Computed values

[optB88-vdW//rev-vdW-DF2] CH3Br adsorbed on C49 TiSi2(021) with Si termination (a < c < b setting) (remark: the same calculation in rev-vdW-DF2 missed its lab check): adsorption energy (negative if bound) = -0.41 eV, formation energy (against CH4(g), HBr(g) and H2(g)) = 0.32 eV
[r2SCAN+rVV10] a-Al2O3 with OH coverage of 7.2 nm⁻², surface Al atom (bonded to 5 O, and to O of the adsorbate; 1.9 Å below the adsorbate-free surface's top heavy atom) beside intact adsorbed tBuCOOH, at a coverage of 0.90/nm² (remark: one small patch, and a learned potential made the glass; the surface is metastable, as it has a lower form): shortest bond length Al-O = 1.83 Å, longest bond length Al-O = 2.11 Å, bond length Al-O (to the adsorbate) = 1.93 Å
[rev-vdW-DF2] solid Ga(C2H6Se)Cl3 (C2H6Se has SMILES C[Se]C), molecular crystal, space group Pbcm, 4 formula units per primitive cell (remark: this method missed its lab check on differences between like compounds; melting and decomposition are ignored; this method overstates metal-organics' vapor pressures, on average over tenfold; this functional's sublimation energies depend on the pseudopotentials): log10 of the vapor pressure in Pa (25 °C) = -1.3, log10 of the vapor pressure in Pa (50 °C) = 0.1, log10 of the vapor pressure in Pa (100 °C) = 2.2, log10 of the vapor pressure in Pa (150 °C) = 3.7, sublimation temperature at a vapor pressure of 1 Torr = 372 K
[scalar-relativistic r2SCAN] isolated Cl⁰–Fe⁰ atom pair, for the lowest-energy unrestricted determinant found: expectation value of S² (0.5 Å apart) = 0.75, expectation value of S² (0.6 Å apart) = 0.76, expectation value of S² (0.7 Å apart) = 0.76, expectation value of S² (0.8 Å apart) = 0.75, expectation value of S² (0.9 Å apart) = 0.76, expectation value of S² (1 Å apart) = 3.76
[rev-vdW-DF2] AlMe2Cl adsorbed on W(110), with half a layer of O in threefold hollows (2×1), coverage 0.88 per nm², reacted: split into AlCH3Cl (on O) and CH3 (on W), 1 Al-C bond opened (remark: not checked against measurements; counts from the monomer, though the vapour can be largely dimers; other products may be lower): reactive adsorption energy from the gas (negative if exothermic) = -2.07 eV
[DFT (LDA)] wurtzite AlN co-doped with Be on 8.33% of cation sites and O on 8.33% of anion sites, zero pressure, single Al44Be4N44O4 SQS realization, lowest switching path found with all atoms free to move independently, 48 f.u. (remark: not checked against measurements): switching barrier = 83.3 meV per formula unit
[HSE06//r2SCAN+rVV10] Si(100) slab with Br surface coverage of 6.8 atoms per square nanometre, built from the bare p(2×2) surface with buckled dimers, reaction HBr(g) → Br(surface) + 1/2 H2(g), 1.18 nm² slab cell (remark: r2SCAN+rVV10 missed its lab check on metals): mean reaction energy (from zero up to this coverage) = -1.71 eV
[optB88-vdW//rev-vdW-DF2] HCl* + O* → OH* + Cl* step on the Si-terminated (110) facet of Mo3Si (remark: not checked against measurements): reaction energy (each species adsorbed separately) = -0.90 eV
[rev-vdW-DF2] decomposition of surface-bound SiCl(CH3)2 to surface-bound Si(CH3)2 and chlorine adatom on Ru(0001) (remark: this method missed its lab check): activation barrier from the adsorbed reactant = 0.00 eV
[DFT (r2SCAN)] one added water molecule (whole or as two hydroxyls) in amorphous In-Zn oxide (In:Zn = 5:1), charge 0, as two hydroxyls, with O bonded to In at 2.25 Å, In at 2.33 Å, In at 2.36 Å, and O bonded to In at 2.18 Å, In at 2.28 Å, In at 2.35 Å (remark: a learned potential made the glass): highest harmonic wavenumber of the defect's atoms, with the host held = 3683 cm-1, mean Bader charge of that O = -1.29 e
[RPBE//rev-vdW-DF2] heterogeneous reaction Rh(CH2CHCH2)3(gas) + 9 NH3(gas) → Rh(solid) + 9 HCN(gas) + 33/2 H2(gas) (remark: this method missed its lab check, putting depositions too far uphill): electronic reaction energy = 17.31 eV, reaction free energy with each gas at 1 bar (200 °C) = 3.86 eV, reaction free energy with each gas at 1 bar (300 °C) = 1.82 eV, reaction free energy with each gas at 1 bar (400 °C) = -0.25 eV
[PBEsol on HSE06 geometries] h-boron nitride, interstitial H (H_i), at the measured lattice, charge 0, spin 1/2, about C3v symmetry, nucleus: B with 3 N at 1.44 to 1.45 Å, 2.94 Å from the atom with the most spin, mean of 6 alike (remark: this charge is never the stable one): isotropic ¹¹B hyperfine coupling a = -3.11 MHz, axial ¹¹B hyperfine coupling b (A∥ = a + 2b) = 0.57 MHz, quadrupole coupling eQVzz/h of ¹¹B = 3.39 MHz, net spin on the atom (in its Voronoi cell) = 0.008 electrons
[r2SCAN+rVV10] short-circuited Mo(110)/Pca2_1-Hf0.5Zr0.5O2(001)/Mo(110) heterostructure, 8 cation planes thick, ordered alloy, bcc Mo strained to fit the film, abrupt single-domain model, polarization counted from cubic fluorite, with 1/2 H added for each outermost cation at its top interface, polarized toward the top interface, at the interface that the polarization points toward (remark: not checked against measurements): greatest height of the film's O beyond its outermost cations = 0.87 Å
[DFT-PBEsol] Ti3 cluster adsorbed on clean RuO2(110), most stable structure found, including reactions with the surface (remark: the same calculation in r2SCAN+rVV10 missed its lab check; it reacts with the surface, and a lower structure may well be missing; the slab's magnetism may be an artefact): binding energy per atom against isolated adatoms (positive if bound) = 1.29 eV, energy per atom relative to the bulk metal = -3.78 eV, binding energy per atom against free atoms (positive if bound) = 9.60 eV
[rev-vdW-DF2] adsorbed F atom on the Cu(111) surface, most favorable site of the most weakly adsorbed atom at a surface coverage of 9.9 F atoms per nm² (5 per supercell), the rest left on the surface: vibrational frequency of F in the fixed host (lowest of three modes) = 161 cm⁻¹, vibrational frequency of F in the fixed host (middle of three modes) = 238 cm⁻¹, vibrational frequency of F in the fixed host (highest of three modes) = 351 cm⁻¹
[r2SCAN+rVV10//rev-vdW-DF2] reaction Al(acac)(CH3)2* → Al(CH3)2* + acac* on Mo(110), acac: acetylacetonate (remark: the same calculation in rev-vdW-DF2 missed its lab check): activation barrier from the adsorbed reactant = 0.52 eV, energy of the transition state relative to the gas-phase reactant = -2.88 eV
[optB88-vdW on rev-vdW-DF2 geometries] adsorbate-free TiN(100), ordered monolayer of the phosphonic acid C8H19O3P (R-PO(OH)2 → RPO3H* + ½ H2, R = octyl), coverage 4.48 molecules nm⁻², 2 per surface cell (remark: not checked against measurements): reaction energy per molecule (from the uncoated surface and the gas, negative if favourable) = -4.13 eV
[r2SCAN+rVV10] one Hf atom on free-standing monolayer 1H-MoS2 with two neighbouring S vacancies in the upper face, where it lands from below (remark: this method missed its lab check): height above the sheet's mid-plane = -2.34 Å
[HSE06 on r2SCAN geometries] amorphous phase of In-Ga-Zn-O with 3:1:1 cation stoichiometry, In atom (neighbours O at 2.07, 2.10, 2.10, 2.14 and 2.43 Å; nearest metal Ga at 3.38 Å; 2.8 Å from the defect) at interstitial H (charge +1; as a hydroxyl; nearest metals In at 2.5 Å, In at 2.8 Å, In at 2.9 Å, In at 3.1 Å and In at 3.1 Å) (remark: such values missed their lab check, which had only other elements; a learned potential made the glass): quadrupole coupling C_Q of ¹¹⁵In = 185 MHz, field-gradient asymmetry η = 0.71
[HSE06 on r2SCAN+rVV10 geometries] wurtzite-structure Ga0.75Sc0.25N with 12.5% of its cation sites occupied by Y, zero pressure, single Ga30Sc12Y6N48 SQS realization, lowest switching path found with all atoms free to move independently, 48 f.u. (remark: not checked against measurements): switching barrier = 63.4 meV per formula unit
[DFT (r2SCAN)] Ga-Zn-O in the amorphous phase (Ga:Zn at. ratio 1:5), O atom (bonded to 1 Ga and 3 Zn; 3.26 Å from the defect) at interstitial H (charge -1; as H on metal; nearest metals Zn at 1.6 Å, Zn at 1.7 Å, Zn at 3.2 Å, Zn at 3.2 Å and Zn at 3.2 Å) (remark: not checked against measurements; a learned potential made the glass; usually not the lowest form at this charge; without the cell's charged background, about 0.2 eV higher per unit of positive charge; with the core hole its sign may differ): initial-state O 1s binding-energy shift (relative to its element's mean in the defect-free film) = 0.12 eV, initial-state O 1s binding-energy shift (relative to the same atom without the defect) = -0.25 eV
[DFT (r2SCAN)] Al/Ta co-substituted Pca2₁ ZrO2 (Al on 6.25% of cation sites, Ta on 6.25% of cation sites), unstressed, one Zr28Al2Ta2O64 special quasi-random structure, single-domain, long axis labelled 1, positive 3 along the polarization relative to the fluorite parent phase (remark: not checked against measurements): elastic constant C11 = 280 GPa, elastic constant C22 = 374 GPa, elastic constant C33 = 378 GPa, elastic constant C23 = 124 GPa, elastic constant C13 = 76 GPa, elastic constant C12 = 104 GPa
[ωB97M-V//ωB97X-D3(BJ)] gaseous CoH(chd), name: (1,3-cyclohexadiene)hydridocobalt (remark: spin-contaminated): change in the cation's energy on relaxing from the neutral's geometry (the cation is rearranged) = -0.96 eV
[DFT (r2SCAN)] wurtzite-structure AlN with 50% of its cation sites occupied by Ga, cell relaxed to zero stress, single Al24Ga24N48 SQS, all units switched together via the layered hexagonal phase: spontaneous polarization (half the charge switched along c) = 135.0 μC/cm²